Calculated properties

compound; symmetry; theory; result
monoclinic CeS2Cl2; C2/m, monoclinic; r2SCAN+rVV10; calculated band gap 0.63 eV
monoclinic K3Fe(CN)6; P21/c, monoclinic; DFT-r2SCAN; "nearest neighbours (C–N) 1.16 Å; nearest neighbours (Fe–C) 1.91 Å; nearest neighbours (K–N) 2.77 Å"